Simulation summary

When cubic FeInRh$_{2}$ [No. 225] is calculated with MS-PBEl (remark: doubtful: it includes the strain energy of another functional's geometry), the energy of formation is -0.29 eV/atom.
We ran PBEsol+DMFT on L12 Pt$_{3}$Ti (uniaxially strained by -1% along [111]) and found that its largest lasting moment of a d shell in the paramagnet is 0.102 μB, its largest instantaneous moment of a d shell is 1.554 μB and its mass enhancement of the quasiparticles is 1.075.
We ran PET-OMat-S (machine-learned potential) on tetragonal Ag$_{2}$SnTe$_{4}$Zn [No. 82] and found that its bulk modulus is 38 GPa.
We ran PET-OMAD-S (machine-learned potential) on Cd3Pb2STe4 [R3m] (remark: without LO-TO splitting) and found that its top optical phonon is 177 cm-1.
When tetragonal Hf$_{2}$InZr [No. 123] is calculated with AM05, the energy of formation is -0.13 eV/atom.
We ran PET-OMAD-S (machine-learned potential) on trigonal Au$_{2}$Hg$_{2}$MgY [No. 164] and found that its volume is 20.6 Å³/atom.
When monoclinic Al$_{2}$CoNi [No. 8] is calculated with MACE-MPA-0 (machine-learned potential), the volume is 12.0 Å³/atom.
We ran HSE on tetragonal HfMo$_{3}$N$_{4}$ [No. 139] (using the HfTi$_{3}$N$_{4}$ cell parameters) and found that its density of states within about 0.2 eV of the Fermi level is 0.462 states/eV per atom.
When rhombohedral GePt$_{2}$SiTi$_{2}$ [No. 160] (uniaxially strained by -1.5% along [0001]) is calculated with SevenNet-0 (machine-learned potential), the volume is 17.5 Å³/atom.
When BN [Fmm2] (at 0.5 GPa) is calculated with evGW0@r2SCAN, the computed band gap is 5.11 eV. Experimentally, BN (phase not stated) at ambient pressure has a band gap of 6.4 eV (300 K, indirect).
When tetragonal MgSnTi$_{2}$ [No. 123] is calculated with PET-MAD-S 1.6 (machine-learned potential) (remark: without LO-TO splitting), the top optical phonon is 289 cm-1.
We ran GLLB-SC on orthorhombic BeS$_{2}$Se$_{2}$Zn$_{3}$ [No. 38] and found that its computed smallest direct gap is 3.441 eV.
We ran GGA-PBEsol on tetragonal CuSr$_{2}$ [No. 140] and found that its elastic constant C33 is 38.79 GPa, its elastic constant C44 is 7.50 GPa, its Drude plasma energy (mean over directions) is 3.385 eV, its Drude plasma energy (in the basal plane) is 3.359 eV, its Drude plasma energy (along c) is 3.434 eV and its resistivity times mean free path, ρλ (mean over directions) is 19.02 10⁻¹⁶ Ω m².
When zinc-blende CdSe [F-43m] (+2.4% biaxial strain in the (110) plane, other dimensions held) is calculated with SCAN+rVV10, the energy relative to the unstrained cell is 10.51 meV/atom and the mean in-plane stress, positive in tension is 2.779 GPa.
When tetragonal CaGa$_{3}$Zn [No. 119] is calculated with HSE12 (remark: without LO-TO splitting), the top optical phonon is 249 cm-1.
We ran PET-MAD-S 1.6 (machine-learned potential) on hexagonal C$_{3}$Si$_{2}$Ti [No. 186] (uniaxially strained by +2% along [0001]) and found that its mean lattice thermal conductivity at 300 K is 148.9 W/(m K), its lattice thermal conductivity across the c axis at 300 K is 183.6 W/(m K), its lattice thermal conductivity along the c axis at 300 K is 79.55 W/(m K) and its mean lattice thermal conductivity at 300 K with a single isotope of each element is 168.8 W/(m K).
When tetragonal RuTaVW [No. 99] (under uniaxial strain of -4.5% in the [110] direction, other dimensions fixed) is calculated with rev-vdW-DF2, the density of states within about 0.2 eV of the Fermi level is 0.498 states/eV per atom, the mean Fermi velocity is 3.577 10⁵ m/s, the energy relative to the unstrained cell is 39.34 meV/atom and the uniaxial stress, positive in tension is -20.55 GPa.
We ran GGA-PBEsol on cubic FeRuScZr [No. 216] ((001) in-plane biaxial strain of -1.5%) and found that its density of states within about 0.2 eV of the Fermi level is 0.710 states/eV per atom, its mean Fermi velocity is 4.141 10⁵ m/s, its energy relative to the unstrained cell is 7.586 meV/atom and its mean in-plane stress, positive in tension is -5.358 GPa.
We ran HISS on trigonal B$_{3}$BiP$_{2}$ [No. 156] (using the B$_{3}$P$_{2}$Sb cell parameters) and found that its computed band gap is 0.00 eV.
When InGaAl3Sb5 [Imm2] is calculated with BEEF-vdW, the computed band gap is 0.34 eV.
We ran HSE12s on V3SnN [Pm-3m] (remark: without LO-TO splitting) and found that its top optical phonon is 650 cm-1.
When monoclinic As$_{4}$Mg [No. 14] is calculated with PBEsol+D3, the highest zone-centre vibration of the computed cell is 314.9 cm⁻¹.
We ran r²SCAN on orthorhombic CoMn [No. 59] (using the MnIr cell parameters) (remark: doubtful) and found that its highest zone-centre vibration of the computed cell is 252.8 cm⁻¹.
We ran SCAN+rVV10 on tetragonal AlBa$_{4}$Mg [No. 123] and found that its computed band gap is 0.00 eV.